rVV10 predicts that substitutional carbon on the indium site (C_{In}) in β-indium(II) selenide (space group No. 194) (1 in 16) (remark: doubtful: the moment doesn't fit the electron count, so bands are partly filled on this k-mesh) has a net spin moment of the cell of 0.556 μB and a largest spin moment on one atom of 0.074 μB.
r2SCAN+D4 gives substitutional silicon on the indium site (Si_{In}) in Cl6Fr2InLi (space group No. 225) (1 in 4) a net spin moment of the cell of 1 μB and a largest spin moment on one atom of 0.367 μB.
DD-PBE0 predicts that substitutional antimony on the tellurium site (Sb_{Te}) (next to 1 Cd and 3 Zn) in Cd2MgTe4Zn (space group No. 160) (1 in 16) (remark: doubtful: a missing or small moment may come from starting with too little spin, or none) has a net spin moment of the cell of 0.000 μB and a largest spin moment on one atom of 0.000 μB.
HSE12 gives a neutral Bi-on-Fe antisite in FeBiO4 (space group Cmmm) (24-atom cell) a net spin moment of the cell of 14.32 μB and a largest spin moment on one atom of 4.229 μB.